First-principles data

compound, method, remark, result, experimental value
"AgAlSe2 (110) (I-42d)/AlInP2 (100) (P-4m2) [zincblende (110)] stack, fit 2", HSE06, this method missed its lab check, valence band offset E_v(film) − E_v(substrate) -0.34 eV; conduction band offset E_c(film) − E_c(substrate) -0.21 eV, -
"junction between Al0.5625Ga0.4375As0.875P0.125 and InGaP (In fraction 0.625), pseudomorphic on GaAs(001)", HSE06 + spin-orbit coupling, -, conduction band offset E_c(second layer) − E_c(first layer) -0.283 eV; valence band offset E_v(first layer) − E_v(second layer) 0.091 eV; calculated band gap E_g of the first layer 1.937 eV; calculated band gap E_g of the second layer 1.745 eV, -
"MgGeAs2 (100) (I-42d)/MgGeP2 (001) (I-42d) stack, fit 4", r²SCAN+rVV10, not checked against measurements, valence band offset E_v(film) − E_v(substrate) 0.24 eV; conduction band offset E_c(film) − E_c(substrate) -0.23 eV, -
Ta (110) (Im-3m) grown on V8N (100) (P42/mnm), r²SCAN+rVV10, -, interface separation energy 5.33 J m⁻²; minimum interfacial distance 2.53 Å; CPD 0.06 eV, -
TiAl (110) (P4/mmm) on SiC (110) (F-43m), r²SCAN+rVV10 with HSE06 band edges, this method failed a lab check: a barrier's change between two metals on one substrate, Φ_Bn 0.53 eV; Φ_Bp 1.69 eV, -
Cr (110)–TeO2 (101) interface, r²SCAN+rVV10, the interface didn't stay intact, equilibrium interfacial distance d_0 0.07 Å, -
Rh (111) (Fm-3m) on ScAlO3 (100) (Pnma), r²SCAN+rVV10 with HSE06 band edges, this method failed a lab check: a barrier's change between two metals on one substrate, Φ_Bn 2.87 eV; Φ_Bp 3.66 eV, -
ML WS2/Ta (100) interface, r²SCAN+rVV10 with HSE06 band edges, "the sheet didn't stay whole; this method failed a lab check: a barrier's change between two contacts, against spectra", Φ_Bn 0.696 eV; Φ_Bp 1.371 eV, -
Pt (001)–KCl (110) interface, r²SCAN+rVV10, this method failed a lab check: a work of adhesion's change between two substrates, work of interfacial separation per unit area 0.64 J m⁻²; work of adhesion (limited to the metal's work of cohesion) 0.64 J m⁻²; wetting angle θ 138 deg, -
Pm-3m ScPd3(111) on P-3m1 Ge2Sb2Te5(0001), r²SCAN+rVV10, -, minimum interfacial distance 2.56 Å; interfacial dipole energy 0.25 eV, -
β-Al1.25In0.25Ga0.5O3/β-Al1.5Ga0.5O3 on β-Al1.5Ga0.5O3(001), a dielectric-dependent hybrid + spin-orbit coupling, this method failed a lab check: barrier for holes, valence band offset E_v(first layer) − E_v(second layer) 0.195 eV, -
HfGe2 contact to InAlAs2 (110), r²SCAN with HSE06 band edges, this method failed a lab check: a barrier's change between two contacts on one III–V crystal; this method failed a lab check: a barrier's change between two nitrides or other such compounds on Si or Ge, Φ_Bn 0.31 eV; Φ_Bp 1.05 eV, -
In0.6875Ga0.3125As0.75Sb0.25/In0.9375Al0.0625As0.6875Sb0.3125 on GaSb(001), HSE06 + spin-orbit coupling, -, conduction band offset E_c(second layer) − E_c(first layer) 0.071 eV; valence band offset E_v(first layer) − E_v(second layer) -0.050 eV; calculated band gap E_g of the first layer 0.098 eV; calculated band gap E_g of the second layer 0.119 eV, -
CoSi contact to SiGe (100), r²SCAN, -, interface energy E_int 1.67 J m⁻², -
In0.25Al0.75As0.375P0.625/Ge on GaAs(110), HSE06 + spin-orbit coupling, this method failed a lab check: barrier for electrons, conduction band offset E_c(second layer) − E_c(first layer) -0.012 eV, -
YGa contact to 6H-SiC (0001), r²SCAN, -, interface energy E_int 1.55 J m⁻², -
P4/mmm TiAl(001) on R3m GeTe(11-20), r²SCAN+rVV10, this method failed a lab check: work of separation, interface separation energy 3.13 J m⁻², -
AgMg (110)–NaF (001) interface, r²SCAN+rVV10, -, equilibrium interfacial distance d_0 2.49 Å, -
Fd-3m Si(111) on P-6m2 GaSe(0001), r²SCAN+rVV10 with HSE06 band edges, -, valence band offset E_v(film) − E_v(substrate) 0.39 eV; conduction band offset E_c(film) − E_c(substrate) -0.27 eV, "the interface of Si with GaSe: valence band offset 0.74 eV (Si's edge is the higher, amorphous Si on cleaved GaSe, photoemission), conduction band offset 0.2 eV (in size, amorphous Si on cleaved GaSe, photoemission)"
MgGeP2 (001) (I-42d)/InGaAs2 (001) (P-4m2) [zincblende (100)] stack, r²SCAN+rVV10 with HSE06 band edges, not checked against measurements, valence band offset E_v(film) − E_v(substrate) -0.80 eV; conduction band offset E_c(film) − E_c(substrate) 0.72 eV, -
ML MoSe2/WSi2 (110) interface, r²SCAN+rVV10, -, unrelaxed W_sep 0.872 J m⁻²; monolayer–substrate separation 2.737 Å; work function Φ of the contact 4.264 eV; VL shift on addition of the two-dimensional layer 0.133 eV, -
Ag (001)–GaPO4 (01−12) interface, r²SCAN+rVV10, -, equilibrium interfacial distance d_0 1.78 Å, -
amorphous Dy0.7Hf0.3O1.2N0.3 on GaN, r²SCAN with hybrid band edges, a learned potential made the glass; this method failed a lab check: barrier for electrons; 4f levels left out, conduction band offset (barrier for electrons) 1.191 eV, -
Sr3V2O8 (01-12) (R-3m)/SiC (110) (F-43m) stack, r²SCAN+rVV10 with HSE06 band edges, -, valence band offset E_v(film) − E_v(substrate) -3.20 eV; conduction band offset E_c(film) − E_c(substrate) -0.19 eV, -
Pmc21 AlGaN2(010) [wurtzite (10-10)] on Pm-3m Ca3BiN(100), r²SCAN+rVV10, -, interface separation energy 1.57 J m⁻²; minimum interfacial distance 1.87 Å; interfacial dipole energy 0.58 eV, -
I-42d SiO2(001) on Fm-3m Ni(100), r²SCAN+rVV10, an idealized interface; this method failed its lab check, frozen-ion inverse interfacial capacitance -4.4 m²/F; extra SiO₂-equivalent thickness with electronic screening only -1.5 Å, -
TaB2 (10-11) (P6/mmm) grown on AlP (110) (F-43m), r²SCAN+rVV10, -, minimum interfacial distance 1.97 Å; interfacial dipole energy 0.02 eV, -
Ru (0001)–MoC (10−11) interface, r²SCAN+rVV10, -, work of interfacial separation per unit area 4.61 J m⁻²; work of adhesion (limited to the metal's work of cohesion) 4.61 J m⁻²; wetting angle θ 65 deg; equilibrium interfacial distance d_0 2.08 Å, -
Pb (111)–PdSi (111) interface, r²SCAN+rVV10, -, work of interfacial separation per unit area 1.39 J m⁻²; work of adhesion (limited to the metal's work of cohesion) 0.93 J m⁻²; wetting angle θ 0 deg; equilibrium interfacial distance d_0 1.89 Å, -
Ni (001)–Y2SiO5 (−111) interface, r²SCAN+rVV10, -, equilibrium interfacial distance d_0 1.71 Å, -
BaAg5 (11-21) (P6/mmm) grown on BeSe (110) (F-43m), r²SCAN+rVV10, -, minimum interfacial distance 2.46 Å; interfacial dipole energy -1.32 eV, -
Ba3Ru electrode on SiO2, r²SCAN, a learned potential made the glass, effective work function 2.758 eV; separated-electrode WF 2.239 eV, -